Simulation summary

## titanite (calcium titanium silicate) (space group C2/c), vacant Si site
DFT-HSE06 results
remark: further charges may be stable
charge-state transition level (4+/2+) referenced to the VBM: 1.54 eV
charge-state transition level (4+/2+) under the CBM: 3.15 eV
charge-state transition level (2+/+) referenced to the VBM: 1.99 eV
charge-state transition level (2+/+) under the CBM: 2.69 eV
charge-state transition level (+/2-) referenced to the VBM: 2.05 eV
charge-state transition level (+/2-) under the CBM: 2.64 eV

## MgBaO₂ (space group Cmcm), Mg-site Cr
r2SCAN with HSE06 band edges results
charge-state transition level (+/0) referenced to the VBM: 3.54 eV
charge-state transition level (+/0) under the CBM: 1.15 eV
charge-state transition level (0/-) referenced to the VBM: 4.00 eV
charge-state transition level (0/-) under the CBM: 0.68 eV

## RhSbAs (space group P21/c), Si on As's site
DFT-HSE06 results
charge-state transition level (0/-) referenced to the VBM: 0.00 eV
charge-state transition level (0/-) under the CBM: 0.59 eV

## TiMg₄N₄ (space group P1̄), N interstitial
DFT-HSE06 results
remark: further charges may be stable
charge-state transition level (3+/2+) referenced to the VBM: 0.24 eV
charge-state transition level (3+/2+) under the CBM: 2.54 eV
charge-state transition level (2+/+) referenced to the VBM: 0.92 eV
charge-state transition level (2+/+) under the CBM: 1.87 eV
charge-state transition level (+/0) referenced to the VBM: 1.13 eV
charge-state transition level (+/0) under the CBM: 1.66 eV

## In₂Cu₂Te₃S (space group C2), antisite In on the Cu sublattice
r2SCAN+rVV10 with HSE06 band edges results
remark: further charges may be stable
charge-state transition level (2+/0) referenced to the VBM: 0.81 eV
charge-state transition level (2+/0) under the CBM: 0.18 eV

## Zn₂MoO₇Te (space group P2₁), Te-site Tm
DD-RSH-CAM results
remark: 4f levels left out
charge-state transition level (3+/2+) referenced to the VBM: 1.63 eV
charge-state transition level (3+/2+) under the CBM: 4.54 eV
charge-state transition level (2+/+) referenced to the VBM: 2.46 eV
charge-state transition level (2+/+) under the CBM: 3.70 eV
charge-state transition level (+/-) referenced to the VBM: 3.07 eV
charge-state transition level (+/-) under the CBM: 3.09 eV

## ordered Mg₀.₅Zn₀.₅Se (space group R3m), antisite Se on the Zn sublattice
DFT-HSE06 results
charge-state transition level (-/2-) referenced to the VBM: 2.18 eV
charge-state transition level (-/2-) under the CBM: 0.58 eV

## molybdenum trioxide-II, O-site S, site 2e at 0.6 0.25 0.18
r2SCAN+rVV10 with HSE06 band edges results
charge-state transition level (4+/3+) referenced to the VBM: 1.47 eV
charge-state transition level (4+/3+) under the CBM: 1.81 eV
charge-state transition level (0/-) referenced to the VBM: 2.75 eV
charge-state transition level (0/-) under the CBM: 0.54 eV